Calculated properties

With the Bethe-Salpeter equation (on r2SCAN's bands), we obtain for K2CuNbSe4 in Fddd a binding energy of the lowest singlet exciton by the Bethe-Salpeter equation of 0.715 eV and a height of the lowest singlet exciton above the lowest triplet of 151.3 meV.

Calculations on Li3ScP2 in P-3m1 with r2SCAN meta-GGA yield a volume of 14.7 Å³/atom.

With DFT (PBEsol), we obtain for LaPt2Zn2 in I4/mmm a volume of 18.9 Å³/atom.

Calculations on Sc2CuGa in P4/mmm with r2SCAN meta-GGA yield a density of 5.19 g/cm³, an energy above competing phases of 20 meV/atom, a cohesive energy of 4.18 eV/atom and a states at Fermi level of 0.58 per eV per atom.

Calculations on BaAu3Ge in P4mm with r2SCAN with spin-orbit coupling yield a mean spin splitting at the Fermi level in r2SCAN of 133 meV.

Calculations on La2ThO4Se in P4/mmm (temperature: 300) with r2SCAN meta-GGA yield a lattice thermal conductivity in its best direction at 300 K by the Boltzmann equation in r2SCAN of 8.88 W/(m K), a lattice thermal conductivity in its worst direction at 300 K by the Boltzmann equation in r2SCAN of 3.06 W/(m K), a ratio of the best direction's lattice thermal conductivity to the worst's at 300 K by the Boltzmann equation in r2SCAN of 2.90, a mean lattice thermal conductivity with one isotope of each element at 300 K by the Boltzmann equation in r2SCAN of 7.01 W/(m K), a mean width of the phonons, as a share of their frequency, at 300 K by the Boltzmann equation in r2SCAN of 1.9 % and a free path beyond which half of the heat is carried at 300 K by the Boltzmann equation in r2SCAN of 15.3 nm.

Calculations on LiSi2As3 in Cc with r2SCAN+D4 yield a density of 3.77 g/cm³ and an energy above competing phases of 30 meV/atom.

Calculations on elpasolite Cs2KLuF6 with r2SCAN meta-GGA yield an electronic permittivity of 2.19.

With r2SCAN meta-GGA, we obtain for YPtAs in P63/mmc a formation energy of -1.38 eV/atom.

With linear response in PBEsol, we obtain for Ba2Mg3Cd in R-3m an electron-phonon coupling λ of 0.84.

With r2SCAN+rVV10, we obtain for Li2PtGa2 in R-3m a width of the hyperbolic range of photon energy of 0.00 eV, a chroma C* of 15, a lightness L* of 82, a redness a* of -3, a yellowness b* of 15 and a least plasma energy over polarisations of 5.65 eV.

With phonons alone in PBEsol, at 300 K, we obtain for ZrSiPo in P4/nmm a mean free path of electrons at 300 K of 11.9 nm.

With r2SCAN meta-GGA, we obtain for LiAlSnSe4 in I-4 a density of 4.15 g/cm³, an energy above competing phases of 19 meV/atom and a cohesive energy of 3.54 eV/atom.

Calculations on Lu2O3 in Pbcn (temperature: 300) with Boltzmann equation in PET-MAD, on a structure that the potential relaxed and DFT didn't yield a share of the lattice thermal conductivity that is tunnelling between modes at 300 K by the Boltzmann equation in a learned potential of 5 %, a share of the heat-carrying phonons' scattering that is by four-phonon collisions at 300 K by the Boltzmann equation in a learned potential of 4 % and a free path beyond which half of the heat is carried at 300 K by the Boltzmann equation in a learned potential of 66.7 nm.

Calculations on ZrIn3 in I4/mmm with r2SCAN meta-GGA yield a spin polarisation of the current, negative for the minority spin of 0.0 %, a lowest plasma frequency of any direction of 2.98 eV, a highest plasma frequency of any direction of 4.60 eV, a resistivity times mean free path of 22.4 10⁻¹⁶ Ω m², a resistivity times mean free path, along the best axis of 18.4 10⁻¹⁶ Ω m² and a resistivity times mean free path, along the worst axis of 39.9 10⁻¹⁶ Ω m².

With r2SCAN meta-GGA, we obtain for Na6ZnGe2 in C2/m a formation energy of -0.15 eV/atom.

With r2SCAN, from the Fermi surface, we obtain for Rb2Au2Cl5 in P-1 a mean plasma frequency of 2.11 eV.

With r2SCAN, of the electrons alone, at long wavelengths, we obtain for HfTiO4 in Pnc2 a refractive index of 2.296 and a birefringence of 0.158. As measured, HfTiO4 (orthorhombic, Pbcn) has a refractive index of 2.08 (film, at 550 nm, as deposited, XPS Hf:Ti 0.48:0.52).

With r2SCAN meta-GGA, we obtain for BaBeGeO4 in I-4 a magnetic moment of 0.00 μB/atom.

Calculations on KAgO2 in Cmcm with G0W0 with spin-orbit coupling yield a theoretical band gap of 3.27 eV.

With r2SCAN+rVV10, we obtain for Li5Al6H5 in I4/mmm a volume of 11.3 Å³/atom.

Calculations on LiPdPt2B in P-62m with r2SCAN+rVV10 yield a volume of 13.6 Å³/atom.

With r2SCAN, averaged at 300 K, we obtain for TlSbS2 in R-3m a mean hole mass of 0.313 mₑ.

Calculations on V7CrB8P4 in P-6m2 with r2SCAN meta-GGA yield a phonon-limited resistivity at 300 K along the best direction in r2SCAN of 16.16 μΩ cm, a ratio of the highest to the lowest resistivity by direction in r2SCAN of 2.56, a phonon-limited resistivity at 77 K by Ziman's formula in r2SCAN of 0.90 μΩ cm, a rise of the phonon-limited resistivity with temperature at 300 K of 0.471 % per K, a Drude lifetime of the electrons at 300 K in r2SCAN of 17.0 fs and a plasma energy in r2SCAN of 3.77 eV.